Simulation summary

Calculations on an ordered monolayer of the thiol C8H18S (R-SH → RS* + ½ H2, R = octyl) on clean (100) facet of TiC (grafting density 4.29 molecules/nm², 2 per simulation cell) with r2SCAN+rVV10 on rev-vdW-DF2 geometries (remark: not checked against measurements) yield a reaction energy per molecule relative to the uncoated surface and gas-phase molecules (negative = favorable) of -1.32 eV and a φ (uncoated substrate) of 4.55 eV.

With r²SCAN, we obtain for a Zn atom (bonded to 4 O and 1 H; to 5 O without the defect; 2.20 Å from the defect) at an O vacancy with one H 2.9 Å away (charge -1; as H on metal; the missing O was bonded to 3 Ga; the metals nearest to the vacant site are Ga at 1.5 Å, Ga at 1.6 Å, Ga at 2.1 Å, Ga at 3.1 Å and Ga at 3.5 Å) in a-GaZnO (Ga:Zn = 5:1) (remark: such values missed their lab check; a learned potential made the glass; metals trap two of the electrons) a QCC C_Q for Zn-67 of -27.3 MHz and an asymmetry parameter η of the electric field gradient tensor of 0.27.